Computed values

Q: What does r²SCAN give for tetragonal Au5Ba8Ge (I-4)?
A: The nearest neighbours (Ba–Au) is 3.29 Å and the nearest neighbours (Ba–Ge) is 3.30 Å.

Q: What does r2SCAN+rVV10 give for MnAl2Po4 (I-42m)?
A: The nearest neighbours (Al–Po) is 2.75 Å and the nearest neighbours (Mn–Po) is 2.81 Å.

Q: What does r2SCAN+rVV10 give for orthorhombic C5H7N3 (P212121)?
A: The nearest neighbours (H–N) is 1.01 Å, the nearest neighbours (C–H) is 1.08 Å and the nearest neighbours (C–N) is 1.34 Å.

Q: What does r²SCAN give for rhombohedral OsPa3Cs2O12 (R-3m)?
A: The nearest neighbours (Os–O) is 1.87 Å, the nearest neighbours (Pa–O) is 2.14 Å and the nearest neighbours (Cs–O) is 3.37 Å.

Q: What does r²SCAN give for tetragonal Zn4Pt5Nb (P4/mmm)?
A: The nearest neighbours (Pt–Zn) is 2.65 Å and the nearest neighbours (Nb–Pt) is 2.81 Å.

Q: What does r²SCAN give for Mo2PtC (P-3m1)?
A: The nearest neighbours (Mo–C) is 2.11 Å and the nearest neighbours (Mo–Pt) is 2.81 Å.

Task: estimate the r2SCAN+rVV10 result for monoclinic AuRbCsSb (P21/m).
Answer: nearest neighbours (Au–Sb) 2.65 Å, nearest neighbours (Rb–Au) 3.63 Å and nearest neighbours (Cs–Au) 3.68 Å

Q: What does r2SCAN+rVV10 give for triclinic C26H34N2O4S4 (P-1)?
A: The nearest neighbours (C–H) is 1.08 Å, the nearest neighbours (C–O) is 1.22 Å, the nearest neighbours (N–N) is 1.28 Å, the nearest neighbours (C–N) is 1.38 Å, the nearest neighbours (C–C) is 1.39 Å and the nearest neighbours (C–S) is 1.73 Å.

Task: estimate the r2SCAN+rVV10 result for triclinic C15H13NO3 (P-1).
Answer: nearest neighbours (H–N) 1.01 Å, nearest neighbours (C–H) 1.08 Å, nearest neighbours (C–O) 1.22 Å, nearest neighbours (C–C) 1.39 Å and nearest neighbours (C–N) 1.39 Å

Q: What does r2SCAN+rVV10 give for B1 ThAs?
A: The nearest neighbours (Th–As) is 3.00 Å.

Q: What does r2SCAN+rVV10 give for C24H24BN (I-42m)?
A: The nearest neighbours (H–N) is 1.02 Å, the nearest neighbours (C–H) is 1.08 Å, the nearest neighbours (C–C) is 1.39 Å and the nearest neighbours (C–B) is 1.64 Å.

Task: estimate the r2SCAN+rVV10 result for C2H4LiN5O6 (C2/c).
Answer: nearest neighbours (O–H) 0.97 Å, nearest neighbours (O–N) 1.22 Å, nearest neighbours (C–N) 1.33 Å and nearest neighbours (Li–O) 2.01 Å